Simulation summary

optB88-vdW//rev-vdW-DF2 gives Ir(CH2CHCHCH2)Cp adsorbed on Ir(111) precovered with 5.6 NH per nm² (periodic surface cell of 1.61 square nanometres) (remark: the same calculation in rev-vdW-DF2 missed its lab check on clean surfaces; the layer has a lower arrangement that the search missed; the search may have missed a lower arrangement of the layer) a formation energy (against Ir(CH2CHCHCH2)Cp(g)) of -1.05 eV.

r²SCAN+rVV10//rev-vdW-DF2 gives CH$_{3}$CH$_{2}$O adsorbed on Ru(0001) precovered with 1.3 dmbd per nm² (1.59 nm² cell, dmbd: 2,3-dimethylbutadiene) (remark: the same calculation in rev-vdW-DF2 missed its lab check on clean surfaces) a formation energy referenced to gas-phase CH$_{4}$, H$_{2}$O and H$_{2}$ of 0.87 eV.

optB88-vdW//rev-vdW-DF2 predicts that CH$_{3}$CHCHC adsorbed on the Rh (100) facet (remark: the same calculation in rev-vdW-DF2 missed its lab check) has a formation energy ΔE$_{f}$ with respect to gaseous CH$_{4}$ and H$_{2}$ of 2.78 eV.